crystal, case, method, remark, excess stress per surface in the direction of the 5.04 Å cell edge (positive values tensile) [N/m], excess stress per surface transverse to the 5.04 Å cell edge (positive values tensile) [N/m], magnitude of the shear component of the excess stress per face along the 5.04 Å axis [N/m]
free-standing (101) slab of polar orthorhombic (Pca21) Hf₀.₅Zr₀.₅O₂ with 4 cation layers, "polar axis c, Hf and Zr in alternate planes, bare", r2SCAN+rVV10, not checked against measurements; includes the effect of the field from its faces' net charge, -3.12, 2.01, 0.16